HfSnO4 (P-421m), In substituting for Hf, 1 in 4 by DFT (r2SCAN) -> theoretical largest gap near EF 3.170 eV, theoretical highest occupied to lowest unoccupied eigenvalue gap 0.000 eV
face-centered cubic palladium, (001) facet, film thickness 7.8 Å by DFT (PBEsol) -> electron work function 5.22 eV [observed: Pd (Fm-3m): work function 4.98 eV (average value)]
Ni₃Sn₂Sb₂ (C2/m, monoclinic) by DFT (PBE) (remark: doubtful: it includes the strain energy of another functional's geometry) -> formation energy -0.06 eV/atom
SnSi₂ (I4/mmm, tetragonal), (110) facet, film thickness 9.4 Å by MACE-MPA-0 (machine-learned potential) -> surface formation energy 0.48 J m-2
zirconium carbosulfide MAX phase, N dopant on a C site, 1 of 8 replaced by DFT (LDA) -> DOS within ~0.4 eV of EF 0.265 states/eV per atom
orthorhombic palladium monosilicide, (010) facet, film thickness 5.2 Å by DFT (PBEsol) -> surface formation energy 1.55 J m-2
GeSb₂S₂Te₂ (R3m, rhombohedral), neutral interstitial Sb, 28 atoms per supercell by rev-vdW-DF2 -> largest displacement of a host atom 1.734 angstrom
carbon, nanosheet by DFT (PBE) -> electron work function 4.24 eV
Ca₆SnGeO₂ (P4/mmm, tetragonal) by DFT (PBE) (remark: doubtful: it includes the strain energy of another functional's geometry) -> formation energy -1.56 eV/atom
TiTaGeSi₃ (C2, monoclinic), (100) facet, film thickness 4.3 Å by RPBE -> DOS within ~0.2 eV of EF 0.486 states/eV per atom
rhombohedral KNbO3 (R3m), Sr substituting for K, 14.3% Sr by DFT (PBE) -> lattice constant a 5.699 angstrom, cell length c 6.983 angstrom, mean distance between the dopant and its 12 nearest neighbours 2.803 angstrom, relative change in volume per atom -2.314 %
B20 manganese monosilicide by WC -> DOS within ~0.2 eV of EF 0.656 states/eV per atom, spin polarization near the Fermi level -40.56 %, maximum local spin moment 0.965 μ_B [observed: ordered moment 0.4 μB (cubic B20, for Mn, helimagnetic ordered state)]
strontium carbonate (Pnma, orthorhombic), (110) facet, film thickness 5.6 Å by DFT (PBE) -> average nearest-neighbor distance ⟨dNN⟩ 1.515 angstrom, film thickness t from the outermost nuclear positions 5.647 angstrom, shortest interatomic contact 1.274 angstrom
YTaBr₃Cl₅ (P1, triclinic) by PBE+D3(BJ) -> ρ_calc 3.796 g/cm3, average nearest-neighbor distance ⟨dNN⟩ 2.452 angstrom, lattice constant a 6.324 angstrom, unit-cell edge length b 6.344 angstrom, cell length c 7.668 angstrom, average Cl nearest-neighbor distance 2.383 angstrom
blue gold (AuIn₂), (111) facet, film thickness 7.5 Å by PBE+D3(BJ) -> electron work function 3.94 eV
LuScPt₂Bi₂ (R3m, rhombohedral), Ag dopant on a Pt site (next to 4 Bi, 3 Lu and 1 Sc), 1 of 8 replaced by DFT (PBE) -> energy of substitution 2.19 eV